DFT results

Task: estimate the PET-OMat-S+D3(BJ) (machine-learned potential) result for Zn₄BeSeTe₄ (Imm2, no. 44) ((100) in-plane biaxial strain of +1%).
Answer: volume 26 Å³/atom

Task: estimate the PET-OMAD-S (machine-learned potential) result for TiNbGe4 (F222).
Answer: G_H 94.52 GPa, Young's modulus (Voigt–Reuss–Hill average) 228.6 GPa, Poisson's ratio (Voigt–Reuss–Hill average) 0.209, longitudinal sound speed in the polycrystalline material 5.812 km/s, polycrystalline shear wave velocity 3.525 km/s and θ_D from the mean sound velocity 463.2 K

Q: What does DFT-PBEsol give for Nb₂Hf₂CN₃ (P-3m1, no. 164)?
A: The C33 is 588.8 GPa, the C44 is 132.8 GPa, the Poisson's ratio (Voigt–Reuss–Hill average) is 0.264, the longitudinal sound speed in the polycrystalline material is 6.768 km/s, the polycrystalline shear wave velocity is 3.832 km/s and the θ_D from the mean sound velocity is 568.6 K.

Task: estimate the DFT (r2SCAN) result for AgAlS2 (P3m1) (+1.5% biaxial strain in the (0001) plane).
Answer: out-of-plane strain ε_⊥ for the (0001) orientation -0.802 %

Task: estimate the DFT (r2SCAN) result for SrAs2SeS3 (P1).
Answer: m_e* 0.39 mₑ

Task: estimate the PET-OMat-S (machine-learned potential) result for Mg4RhNi (I422).
Answer: C44 29.13 GPa, Poisson's ratio (Voigt–Reuss–Hill average) 0.298, longitudinal sound speed in the polycrystalline material 4.979 km/s, polycrystalline shear wave velocity 2.672 km/s and θ_D from the mean sound velocity 339.1 K

Task: estimate the hybrid DFT (HSE06) result for ordered CdSe₀.₂₅S₀.₅Te₀.₂₅ (Cm, no. 8).
Answer: ΔH_f -0.7 eV per atom

Task: estimate the PET-MAD-S 1.6 (machine-learned potential) result for the Ca-Pd-Zn compound CaPd₂Zn₂ (I4/mmm, no. 139) (remark: without LO-TO splitting).
Answer: ω_max(Γ) 193 cm⁻¹

Q: What does optB88-vdW give for the sodium silver indium chloride NaAg₂InCl₆ (R3, no. 146) (remark: doubtful)?
A: The hole effective mass (harmonic mean over directions) is 2.603 mₑ.

Task: estimate the DFT-PBEsol result for ScInGa2N4 (R-3m) (-1.2% biaxial strain in the (0001) plane).
Answer: volume 10 Å³/atom

Task: estimate the DFT (r2SCAN) result for ordered In₀.₇₅Al₀.₂₅P₀.₇₅As₀.₂₅ (Amm2, no. 38).
Answer: length of lattice vector a 4.140 Å, cell length b 8.256 Å, c 11.69 Å, ρ 4.482 g/cc, average nearest-neighbour interatomic distance 2.472 Å and minimum first-shell distance around Al 2.392 Å

Task: estimate the DFT (r2SCAN) result for Rb2AcBiS4 (P2/m) (at 4 GPa).
Answer: volume 28 Å³/atom

Task: estimate the DFT (r2SCAN) result for the lanthanum titanium nickel germanide LaTiNi₂Ge₂ (P-3m1, no. 164).
Answer: phonon resistivity ρ_ph perpendicular to c at T = 300 K 45.73 uOhm cm, ρ_ph(300 K) along c 50.41 uOhm cm, total EPC strength λ 0.441 and electronic mean free path ℓ at 300 K 3.922 nm

Q: What does hybrid DFT (HSE06) give for ordered Bi₂Se₀.₅Te₂.₅ (R-3m, no. 166) (-1.6% uniaxial deformation along [1-100])?
A: The theoretical E_g is 0.7 eV.

Task: estimate the HSE06+D3(BJ) result for NbHf₂Se₂Te₄ (P3m1, no. 156).
Answer: ΔH_f -1.0 eV per atom

Q: What does DFT-PBEsol give for CaF2-type NiSi₂ (-2.25% (110) biaxial strain, out-of-plane dimension fixed) (remark: without LO-TO splitting)?
A: The ω_max(Γ) is 370 cm⁻¹.

Task: estimate the PBEsol on HSE06 bands with spin–orbit coupling result for the calcium lithium sulfide CaLi₂S₂ (P-3m1, no. 164).
Answer: μ_n (directional avg., T = 300 K) 30.13 cm2/V·s, μ_e,ab (300 K) 40.44 cm2/V·s and μ_n (∥ c, T = 300 K) 9.505 cm2/V·s

Q: What does MACE-MPA-0 (machine-learned potential) give for Ga₃In₂P₃O₃ (Pmm2, no. 25)?
A: The ΔH_f is -0.9 eV per atom.

Q: What does LDA (VWN) give for the scandium copper phosphide Sc₆CuP₂ (P-62m, no. 189)?
A: The near-Fermi-level density of states (DOS, window half-width ≈ 0.2 eV) is 1.777 states/eV per atom and the maximum site-projected spin moment is 0.004 μB.

Task: estimate the DFT-PBEsol result for AgIrCaBaN (Imma, no. 74) ((001) in-plane biaxial strain of -0.5%).
Answer: near-Fermi-level density of states (DOS, window half-width ≈ 0.2 eV) 0.410 states/eV per atom, energy relative to the unstrained structure 0.695 meV atom⁻¹ and average in-plane stress (tensile positive) -1.053 GPa

Task: estimate the HSE06+D3(BJ) result for the strontium bismuth oxide SrBi₂O₄ (C2/m, no. 12) (+1% uniaxial deformation along [001]).
Answer: theoretical smallest direct gap 3.827 eV, energy relative to the unstrained structure 0.172 meV atom⁻¹ and axial stress under uniaxial loading (tensile positive) 0.303 GPa

Task: estimate the hybrid DFT (HSE06) result for Cd₂GeO₄ (C2/m, no. 12).
Answer: theoretical smallest direct gap 1.988 eV

Q: What does DFT (r2SCAN) give for Cu2AlGaTe4 (I-4)?
A: The hole effective mass (harmonic mean over directions) is 0.247 mₑ, the frequency of the highest optical mode at Γ in the computed cell is 303.3 cm⁻¹ and the enthalpy of mixing ΔH_mix from the I-42d end members CuAlTe₂ and CuGaTe₂ is 0.770 meV atom⁻¹.

Q: What does MS2 give for the lithium beryllium phosphide LiBeP (P-6m2, no. 187)?
A: The near-Fermi-level density of states (DOS, window half-width ≈ 0.2 eV) is 0.172 states/eV per atom and the Fermi velocity averaged over the Fermi surface is 12.71 10⁵ m/s.

Q: What does hybrid DFT (HSE06) give for the calcium aluminum oxide CaAl₂O₄ (P2₁/m, no. 11) ((001) in-plane biaxial strain of +0.8%)?
A: The theoretical E_g is 6.9 eV.

Task: estimate the DFT (r2SCAN) result for the zirconium vanadium phosphide Zr₃VP₄ (P3m1, no. 156).
Answer: ΔH_f -1.3 eV per atom

Task: estimate the r2SCAN+D3(BJ) result for ZrHf₂Te₃S₂Se (Cm, no. 8).
Answer: volume 28 Å³/atom

Q: What does PET-MAD-S 1.6 (machine-learned potential) give for the hafnium gold zinc nitride Hf₄AuZnN₂ (P-6m2, no. 187)?
A: The wavenumber of the lowest-lying optical phonon at the Brillouin zone centre (negative if imaginary) is 43.73 cm⁻¹.

Q: What does r2SCAN+D3(BJ) give for PtClBr₃ (Cc, no. 9)?
A: The wavenumber of the lowest-lying optical phonon at the Brillouin zone centre (negative if imaginary) is 36.14 cm⁻¹.

Q: What does r2SCAN+rVV10 give for Al₂Cu₂NiRhTa₂ (P-4m2, no. 115)?
A: The near-Fermi-level density of states (DOS, window half-width ≈ 0.2 eV) is 0.315 states/eV per atom.

Q: What does DFT-PBEsol give for Mg3STe2 (P-3m1)?
A: The theoretical smallest direct gap is 1.174 eV.

Q: What does DFT (r2SCAN) give for ZnHgS2 (P3m1) (on the lattice of ZnHgSe2)?
A: The wavenumber of the lowest-lying optical phonon at the Brillouin zone centre (negative if imaginary) is 26.08 cm⁻¹.